Crystal & Method & Remark & Result \\
\hline
cubic SrMnO$_{3}$(100) with an orthorhombic NiGe(001) overlayer & r2SCAN+rVV10 & this method failed a lab check: work of separation & interface separation energy 2.29 J/m² \\
hexagonal TaSi$_{2}$(10$\bar{1}$0) with a hexagonal Pd$_{2}$Si(10$\bar{1}$0) overlayer & r2SCAN+rVV10 & - & interface separation energy 3.34 J/m²; shortest distance across the interface 2.29 Å; Φ(film) − Φ(substrate) 0.95 eV \\
Be(0001)/rhombohedral oxyfluoride-type YOF(0001) stack & r2SCAN+rVV10 & this method failed a lab check: a work of adhesion's change between two substrates & work of interfacial separation per unit area 0.35 J/m²; work of adhesion (capped at twice the metal surface energy) 0.35 J/m²; θ$_{c}$ 145 degrees \\
RuAl(110)/N-terminated δ-MoN-type MoN(11$\bar{2}$0) stack & r2SCAN+rVV10 & this method failed its lab check & work of interfacial separation per unit area 2.67 J/m²; work of adhesion (capped at twice the metal surface energy) 2.67 J/m²; θ$_{c}$ 91 degrees \\
rhombohedral Ag$_{3}$AsSe$_{3}$(11$\bar{2}$0) with a tetragonal GeO$_{2}$(110) overlayer & r2SCAN+rVV10 & - & interface separation energy 0.50 J/m²; shortest distance across the interface 2.34 Å; interface dipole barrier 0.83 eV \\
Fm-3m Al(100) on Pm-3m MgPd(100) & r2SCAN+rVV10 & - & interface separation energy 3.48 J/m²; shortest distance across the interface 2.36 Å; Φ(film) − Φ(substrate) -0.22 eV \\
Pa-3 MgSe2(100) on F-43m YNiBi(100) & r2SCAN+rVV10 & - & interface separation energy 1.54 J/m²; shortest distance across the interface 2.30 Å; interface dipole barrier 0.81 eV \\
P21/m TaS3(10-1) on Pm-3m Ni3Si(110) & r2SCAN+rVV10 & - & interface separation energy 2.12 J/m²; shortest distance across the interface 2.11 Å; Φ(film) − Φ(substrate) 0.41 eV \\
TiAl(101) on Ta-ended Ta2B(001) (CuAl2 structure) & r2SCAN+rVV10 & - & work of interfacial separation per unit area 4.24 J/m²; work of adhesion (capped at twice the metal surface energy) 4.09 J/m²; θ$_{c}$ 0 degrees; vertical distance across the interface 2.30 Å \\
P63/mmc BN(0001) on P63/mmc LiNbO2(0001) & r2SCAN+rVV10 & - & interface separation energy 0.40 J/m²; shortest distance across the interface 2.38 Å; interface dipole barrier -0.22 eV \\
stannite Ag$_{2}$ZnSnS$_{4}$(110) with a wurtz-stannite Cu$_{2}$HgSiS$_{4}$(010) overlayer & r2SCAN+rVV10 & - & interface separation energy 0.48 J/m²; shortest distance across the interface 2.26 Å; interface dipole barrier -0.32 eV \\
rhombohedral CuAlO$_{2}$(01$\bar{1}$2) with a hexagonal WN(10$\bar{1}$0) overlayer & r2SCAN+rVV10 & this method failed a lab check: work of separation & interface separation energy 2.01 J/m² \\
F-43m CdTe(110) on Pm-3m SrTiO3(110) & r2SCAN+rVV10 & - & interface separation energy 0.38 J/m²; shortest distance across the interface 2.22 Å; interface dipole barrier 0.53 eV \\
hexagonal MoS$_{2}$(0001) with a tetragonal FePt(101) overlayer & r2SCAN+rVV10 & this method failed a lab check: work of separation & interface separation energy 1.22 J/m² \\
orthorhombic MoP$_{2}$(010) with a D022 NbGa$_{3}$(112) overlayer & r2SCAN+rVV10 & - & interface separation energy 1.78 J/m²; shortest distance across the interface 2.32 Å; Φ(film) − Φ(substrate) -0.58 eV \\
Fd-3m NdMg2(100) on P4/mmm TiAlN2(001) [rock salt (100)] & r2SCAN+rVV10 & - & interface separation energy 1.50 J/m²; shortest distance across the interface 2.56 Å; Φ(film) − Φ(substrate) 1.47 eV \\
antifluorite Li$_{2}$O(111) with a tetragonal BaCu$_{2}$O$_{2}$(100) overlayer & r2SCAN+rVV10 & - & interface separation energy 0.78 J/m²; shortest distance across the interface 1.91 Å; interface dipole barrier 0.18 eV \\
orthorhombic Gd$_{3}$GaO$_{6}$(110) with an anti-ThCr2Si2-type Gd$_{2}$BiO$_{2}$(001) overlayer & r2SCAN+rVV10 & this method failed a lab check: work of separation & interface separation energy 1.26 J/m² \\
monoclinic HfZrO$_{4}$(001) [ferroelectric hafnia (100)] with a bcc Na(110) overlayer & r2SCAN+rVV10 & this method failed a lab check: work of separation & interface separation energy 0.89 J/m² \\
monoclinic Ba$_{3}$As$_{14}$(010) with a cubic In$_{2}$O$_{3}$(110) overlayer & r2SCAN+rVV10 & - & interface separation energy 0.80 J/m²; shortest distance across the interface 2.55 Å; interface dipole barrier -0.98 eV \\
orthorhombic RuP$_{2}$(010) with a hexagonal MoSe$_{2}$(0001) overlayer & r2SCAN+rVV10 & - & interface separation energy 0.42 J/m²; shortest distance across the interface 3.17 Å; interface dipole barrier -0.22 eV \\
Pd(111) on SnO2(110) (rutile structure) & r2SCAN+rVV10 & this method failed a lab check: a work of adhesion's change between two substrates & work of interfacial separation per unit area 1.66 J/m²; work of adhesion (capped at twice the metal surface energy) 1.66 J/m²; θ$_{c}$ 97 degrees \\
orthorhombic InI(010) with a cubic Sc$_{2}$O$_{3}$(100) overlayer & r2SCAN+rVV10 & - & interface separation energy 1.12 J/m²; shortest distance across the interface 2.17 Å; interface dipole barrier -1.89 eV \\
NbSe$_{3}$ bilayer & r2SCAN+rVV10 & this method failed a lab check: work of separation & separation work 0.428 J/m² \\